DFT results

slab model of the tetragonal ZrO2 (100) surface (P42/nmc, free-standing, 8 cation layers), indexed in a 3.6 × 3.6 × 5.2 Å basis, double-sided NH3 adsorption, 3 per side per 37 Å² cell; one-shot HSE06 on r2SCAN+rVV10 orbitals and geometries (remark: not checked against measurements; some molecules are loosely bound and turn easily; sensitive to the arrangement of H; the k-mesh can miss a band edge); E_vac − E_VBM averaged over both surfaces 5.55 eV; EA (average of both surfaces) 0.70 eV; calculated band gap Eg (counting any surface states) 4.86 eV